Calculated properties

Compound  System  Method  Remark  Result
bare TiSi₂ (C54) (001)  reaction C2H5O* + H2O → EtOH + OH* at a full inhibitor layer of ethanol (bound by EtOH → C2H5O* + H*; 5.1 per nm²), 1.57 nm² cell, gas at 10 Pa  transition-state theory on optB88-vdW//r²SCAN+rVV10  r2SCAN+rVV10 missed its lab check on layers' densities and losses; a barrierless path may exist; other bonds change too; the loss may only thin the layer; the reference surface relaxed to a lower form; the saddle may be that of another motion; the slab has a lower form; the surface rearranged as it relaxed  common logarithm of the net per-site reaction rate in s⁻¹ at 150 °C, competition from other reactions ignored -2.6; common logarithm of the net per-site reaction rate in s⁻¹ at 250 °C, competition from other reactions ignored -1.2; common logarithm of the net per-site reaction rate in s⁻¹ at 350 °C, competition from other reactions ignored -0.3; common logarithm of the net per-site reaction rate in s⁻¹ at 450 °C, competition from other reactions ignored 0.4
bare TiC(100) surface versus an amorphous HfO₂ surface with 6.7 OH per nm²  initial uptake of tetrakis(dimethylamido)hafnium with no inhibitor, precursor at 10 Pa  transition-state theory on optB88-vdW//r²SCAN+rVV10 (no better than guessing on published processes)  r2SCAN+rVV10 missed its lab check on sticking probabilities; first steps on ideal surfaces, not a film's selectivity; one patch of a glass that a learned potential made; the limits are for a further step that takes 1 s or no time; this approach missed its lab check on selectivity; uptake on TiC(100) may be too high  lower-bound log₁₀ uptake-rate ratio, TiC(100)/HfO₂, at 250 °C -4.1; lower-bound log₁₀ uptake-rate ratio, TiC(100)/HfO₂, at 350 °C -7.2; upper limit of lg(R_TiC(100)/R_HfO₂) at T = 250 °C 0.0; upper limit of lg(R_TiC(100)/R_HfO₂) at T = 350 °C 0.0
Si0.5Ge0.5(100)-(2×1), with one H on each dimer atom versus amorphous SiO2 with 4.1 OH per nm²  initial uptake of tricarbonyl(trimethylenemethane)ruthenium with no inhibitor, precursor at 10 Pa  transition-state theory on r²SCAN+rVV10 (no better than guessing on published processes)  this method missed its lab check on sticking probabilities; first steps on ideal surfaces, not a film's selectivity; one patch of a glass that a learned potential made; the limits are for a further step that takes 1 s or no time; the reference surface relaxed to a lower form; the slab has a lower form; this approach missed its lab check on selectivity; uptake on H-terminated SiGe is rough  lower limit of the log10 uptake rate ratio (H-terminated SiGe to SiO₂) at 250 °C -7.7; lower limit of the log10 uptake rate ratio (H-terminated SiGe to SiO₂) at 350 °C -6.1; upper bound on log10 of the uptake rate ratio of H-terminated SiGe to SiO₂ at 250 °C -6.2; upper bound on log10 of the uptake rate ratio of H-terminated SiGe to SiO₂ at 350 °C -2.8
bare W(110) surface  reaction C6H9* + H2 → BuCCH + H* at a full inhibitor layer of 1-hexyne (bound by BuCCH → C6H9* + ½ H2; 5.4 per nm²), 1.48 nm² cell, gas at 10 Pa  transition-state theory on optB88-vdW//r²SCAN+rVV10  r2SCAN+rVV10 missed its lab check on layers' densities and losses  −k_B d ln k_des/d(1/T) of the gaseous product at 250 °C 3.83 eV; log10 of the desorption rate constant of the gaseous product in s⁻¹ at 250 °C -16.4
TiN (100), bare  reaction [C6H6N]* + LaCp3 → C5H5* + [C6H6N]La(C5H5)2 (LaCp3 = tris(cyclopentadienyl)lanthanum) at a full inhibitor layer of aniline (bound by aniline → C6H6N* + ½ H2; 4.5 per nm²), 1.78 nm² cell, gas at 10 Pa  transition-state theory on optB88-vdW//r²SCAN+rVV10  not checked against measurements; an inhibitor lifts off the surface, over an unknown barrier; from a constrained structure, not a true saddle; its electronic state is in doubt; with estimated vibrations  log10 of the forward rate constant from the adsorbed state (s⁻¹) at 250 °C -15.6
bare Mo(110) surface  reaction AlCl3 → AlCl* + Cl* + Cl* at a full inhibitor layer of (dimethylamino)trimethylsilane (bound by SiMe3(NMe2) → SiC5H14N* + ½ H2; 2.0 per nm²), 1.54 nm² cell, gas at 10 Pa  transition-state theory on optB88-vdW//r²SCAN+rVV10  not checked against measurements; a higher saddle may lie on the way; the inhibitors move aside, over an unknown barrier; with estimated vibrations  common logarithm of the net per-site reaction rate in s⁻¹ at 150 °C, competition from other reactions ignored 4.2; common logarithm of the net per-site reaction rate in s⁻¹ at 250 °C, competition from other reactions ignored 3.8; common logarithm of the net per-site reaction rate in s⁻¹ at 350 °C, competition from other reactions ignored 3.3
H/Ge(100)-(2×1) at one H per dimer atom  reaction PCl3 → PCl2* + Cl*, 1.28 nm² cell, gas at 10 Pa  transition-state theory on HSE06-D3(BJ)//r²SCAN+rVV10  r2SCAN+rVV10 missed its lab check on sticking probabilities; a structure isn't fully relaxed; an approximate top, which may be no true saddle; other bonds change too; the saddle may be that of another motion  log10 of the forward rate constant from the adsorbed state (s⁻¹) at 250 °C -1.2
amorphous MoO3 with 4.1 OH per nm² (a model of molybdenum's native oxide)  reaction MoCl5 → MoCl4* + Cl* at a full inhibitor layer of butylphosphonic acid (bound by BuPO3H2 + OH* → PC4H10O3* + H2O; 3.4 per nm²), 1.46 nm² cell, gas at 10 Pa  transition-state theory on r²SCAN+rVV10  not checked against measurements; a lower path may exist; a product has no bond to the surface, and might desorb; a structure isn't fully relaxed; a surface atom is drawn up, over an unknown barrier; from a constrained structure, not a true saddle; may be too low, as electrons probably enter the slab's coarsely sampled conduction band; one patch of a glass that a learned potential made; the product can fall back, so it assumes a further step that takes 1 s; with estimated vibrations  common logarithm of the net per-site reaction rate in s⁻¹ at 250 °C, competition from other reactions ignored -1.6; common logarithm of the net per-site reaction rate in s⁻¹ at 400 °C, competition from other reactions ignored -4.3; common logarithm of the net per-site reaction rate in s⁻¹ at 550 °C, competition from other reactions ignored -6.0
a-Si₃N₄ with 4.3 F/nm² and 4.3 NH/nm²  bis(cyclopentadienyl)ruthenium adsorbed, 1.16 nm² cell  transition-state theory on HSE06-D3(BJ)//r²SCAN+rVV10  not checked against measurements; one patch of a glass that a learned potential made; the slab has a lower form  Arrhenius desorption activation energy of the intact molecule at 250 °C 0.66 eV; log10 of the rate coefficient for molecular desorption in s⁻¹ at 150 °C 8.5; log10 of the rate coefficient for molecular desorption in s⁻¹ at 250 °C 10.1; log10 of the rate coefficient for molecular desorption in s⁻¹ at 350 °C 11.1; log10 of the rate coefficient for molecular desorption in s⁻¹ at 450 °C 11.8
wurtzite CoO(0001) with 5.7 bridging OH per nm² (a model of native cobalt oxide)  reaction [C2H5O]* + Ru(tmm)(CO)3 → [C2H5O]Ru(tmm)(CO)2* + CO (Ru(tmm)(CO)3 = tricarbonyl(trimethylenemethane)ruthenium) at a full inhibitor layer of ethanol (bound by EtOH + OH* → C2H5O* + H2O; 5.7 per nm²), 1.40 nm² cell, gas at 10 Pa  transition-state theory on HSE06-D3(BJ)//r²SCAN+rVV10  not checked against measurements; from a constrained structure, not a true saddle; the final products' energy is unknown; with estimated vibrations  common logarithm of the net per-site reaction rate in s⁻¹ at 150 °C, competition from other reactions ignored -56.9; common logarithm of the net per-site reaction rate in s⁻¹ at 250 °C, competition from other reactions ignored -46.1; common logarithm of the net per-site reaction rate in s⁻¹ at 350 °C, competition from other reactions ignored -38.8
bare Pnma-NiSi(010) (b < a, c)  reaction Hf(NMe2)4 → C8H23HfN4* + H* (by C-H scission; Hf(NMe2)4 = tetrakis(dimethylamido)hafnium), 1.13 nm² cell, gas at 10 Pa  transition-state theory on optB88-vdW//r²SCAN+rVV10  r2SCAN+rVV10 missed its lab check on sticking probabilities; crowded by its periodic images; the slab has a lower form; with estimated vibrations  Arrhenius parameter E_a for the rate constant from the adsorbed state at 250 °C 1.44 eV; log10 of the forward rate constant from the adsorbed state (s⁻¹) at 250 °C -1.4; log10 of the back-reaction rate constant in s⁻¹ at 250 °C 9.0; log10 of the reaction probability at 250 °C 0.0
bare Cu(111) surface  reaction [C4H7O2]* + Hf(NMe2)4 → NMe2* + [C4H7O2]Hf(NMe2)3* (Hf(NMe2)4 = tetrakis(dimethylamido)hafnium) at a full inhibitor layer of butanoic acid (bound by nPrCOOH → C4H7O2* + ½ H2; 6.1 per nm²), less one molecule per cell,, 1.48 nm² cell, gas at 10 Pa  transition-state theory on r²SCAN+rVV10  not checked against measurements; a product has no bond to the surface, and might desorb; with estimated vibrations  common logarithm of the net per-site reaction rate in s⁻¹ at 150 °C, competition from other reactions ignored -27.7; common logarithm of the net per-site reaction rate in s⁻¹ at 250 °C, competition from other reactions ignored -23.4; common logarithm of the net per-site reaction rate in s⁻¹ at 350 °C, competition from other reactions ignored -20.5